Computed values

Crystal; Symmetry; Method; E_surf [J/m^2]
cubic CRu2SiW3(100) slab; Fd-3m, #227; r2SCAN meta-GGA; 2.84